Calculated properties

| formula | system | theory | Bader charge of O (ground state) [e] | Bader charge of O (with the core hole, counting its charge) [e] |
|---|---|---|---|---|
| silanol-terminated SiO2 (α-cristobalite, (101) face) with 4.9 single ≡Si–OH sites per nm² | surface O atom (bonded to 2 Si, and to Zr of the adsorbate; 1.3 Å below the adsorbate-free surface's top heavy atom) beside intact adsorbed ZrBr4, coverage 0.61 per nm² | r2SCAN on r2SCAN+rVV10 geometries | -1.61 | -0.92 |